Simulation summary

crystal, system, theory, remark, result
adsorbate-free W (110) facet, "N atom (bonded to 2 C and Ta; one of 2 alike) of intact adsorbed Ta(NMe2)5, coverage = 0.88/nm2", PBEsol ΔSCF on r2SCAN+rVV10 geometries, "its lab check passed, but had no case like this; partly dissociated, with a bond stretched by over 18%; at best metastable, as a reacted form is lower; the hole is probably overscreened in this small cell; a charge-transfer final state, so the main line may lie higher", "N 1s binding energy (referenced to the Fermi level, calibrated to one measured line) 398.20 eV"
a single Ag adatom on bare monoclinic HfO2(-111), -, transition-state theory on r2SCAN+rVV10, this method missed its lab check on barriers, hopping rate per path in the second easiest direction at 25 °C 3.9e+06 s⁻¹; hopping rate per path in the second easiest direction at 100 °C 5.9e+07 s⁻¹; hopping rate per path in the second easiest direction at 250 °C 1.3e+09 s⁻¹; hopping rate per path in the second easiest direction at 400 °C 7.3e+09 s⁻¹